Computed values

HSE06 (with PBE's spin-orbit coupling added) run on PtAs2 (space group Pa-3), gap: HSE06, wavelength: 589, thickness: 500 finished: calculated excess of the least direct gap over the band gap with spin-orbit coupling = 0.73 eV
HSE06 (with PBE's spin-orbit coupling added) run on Zr2LiN3 (space group C2/m, No. 12), gap: HSE06, wavelength: 589, thickness: 500 finished: calculated excess of the least direct gap over the band gap with spin-orbit coupling = 0.27 eV
HSE06 (with PBE's spin-orbit coupling added) run on AcTlTe2 (space group R-3m, No. 166), gap: HSE06, wavelength: 589, thickness: 500 finished: calculated excess of the least direct gap over the band gap with spin-orbit coupling = 0.37 eV